[r2SCAN meta-GGA] magnesium carbonate in P321, No. 150, neutral C interstitial, 45 atoms/cell: computed widest gap in the density of states around E_F = 2.324 eV, computed energy separation between the highest filled and lowest empty states = 2.324 eV
[DD-RSH-CAM] YAlO3 in Pnma: computed widest gap in the density of states around E_F = 9.006 eV, computed energy separation between the highest filled and lowest empty states = 9.006 eV
[DSH] InGa2AlAs4 in I-4, No. 82, neutral Al on the In site, 32 atoms/cell: computed widest gap in the density of states around E_F = 1.689 eV, computed energy separation between the highest filled and lowest empty states = 1.689 eV
[PBE0] cesium hexachloroniobate(V) in R-3m, No. 166, Ta incorporated on the Nb sublattice, 1-in-4 replacement: computed widest gap in the density of states around E_F = 3.986 eV, computed energy separation between the highest filled and lowest empty states = 3.986 eV